Task: estimate the PBE result for the (110) surface of orthorhombic La₂Co (Pnnm, no. 58) (no spin).
Answer: surface energy per unit area 0.7 J m-2

Q: What does PBE give for the (211) surface of Zr3In (Pm-3m)?
A: The surface energy per unit area is 1.7 J m-2.

Q: What does r2SCAN+rVV10 give for the (001) surface of Li8HgCd3Cl16 (Pm) (another cut)?
A: The surface energy per unit area is 0.2 J m-2.

Q: What does r²SCAN give for the (011) surface of monoclinic LaThB₂C₂ (P2/m, no. 10)?
A: The surface energy per unit area is 1.0 J m-2.

Q: What does r²SCAN give for the (10-10) surface of hexagonal Hf₂IrPt₄Au (P-62m, no. 189)?
A: The surface energy per unit area is 2.0 J m-2.

Task: estimate the r2SCAN+rVV10 result for the (100) surface of CsRbPtGe (P21/m).
Answer: surface energy per unit area 0.2 J m-2

Q: What does PBE give for the (210) surface of cubic AuBe (Pm-3m, no. 221) (remark: perhaps lowered by a distortion)?
A: The surface energy per unit area is 1.0 J m-2.

Task: estimate the r2SCAN+rVV10 result for the (110) surface of KPtH (I4/mmm) (remark: perhaps lowered by a distortion).
Answer: surface energy per unit area 0.3 J m-2

Q: What does r2SCAN+rVV10 give for the (210) surface of cubic actinium nitride (Fm-3m, no. 225)?
A: The surface energy per unit area is 0.9 J m-2.

Task: estimate the r2SCAN+rVV10 result for the (110) surface of B2 LaIn.
Answer: surface energy per unit area 1.0 J m-2

Q: What does r²SCAN give for the (211) surface of cubic Sc₃AgO (Pm-3m, no. 221)?
A: The surface energy per unit area is 1.6 J m-2.

Task: estimate the r2SCAN+rVV10 result for the (001) surface of orthorhombic Ba₃Nb₈O₁₃ (Pmmm, no. 47).
Answer: surface energy per unit area 1.3 J m-2

Task: estimate the r²SCAN result for the (211) surface of cubic zirconium oxysulfide.
Answer: surface energy per unit area 1.1 J m-2

Task: estimate the PBE result for the (10-12) surface of hexagonal CaCuSb (P6₃/mmc, no. 194).
Answer: surface energy per unit area 0.7 J m-2

Q: What does r2SCAN+rVV10 give for the (2-1-16) surface of CuTi2TaS6 (R-3)?
A: The surface energy per unit area is 0.5 J m-2.

Q: What does r2SCAN+rVV10 give for the (105) surface of tetragonal Ce₂N₂Te (I4/mmm, no. 139)?
A: The surface energy per unit area is 1.0 J m-2.

Task: estimate the r2SCAN+rVV10 result for the (010) surface of CrTiO5 (Cc) (no spin).
Answer: surface energy per unit area 0.7 J m-2

Q: What does r2SCAN+rVV10 give for the (100) surface of tetragonal boron dihydride (I4₁, no. 80)?
A: The surface energy per unit area is 0.5 J m-2.

Task: estimate the r2SCAN+rVV10 result for the (110) surface of cubic perovskite lithium barium fluoride (another cut) (remark: may be polar).
Answer: surface energy per unit area 3.0 J m-2

Task: estimate the r²SCAN result for the (110) surface of α-ThSi2-type calcium disilicide.
Answer: surface energy per unit area 0.8 J m-2

Q: What does r2SCAN+rVV10 give for the (110) surface of Y3ScH (Pm-3m)?
A: The surface energy per unit area is 1.3 J m-2.

Task: estimate the PBE result for the (001) surface of tetragonal LaRuGe (P4/nmm, no. 129).
Answer: surface energy per unit area 0.4 J m-2

Q: What does r2SCAN+rVV10 give for the (001) surface of monoclinic BaSeS (C2/m, no. 12)?
A: The surface energy per unit area is 0.2 J m-2.

Task: estimate the r²SCAN result for the (001) surface of tetragonal Ir₅Ga₄Bi (P4/mmm, no. 123) (another cut).
Answer: surface energy per unit area 0.9 J m-2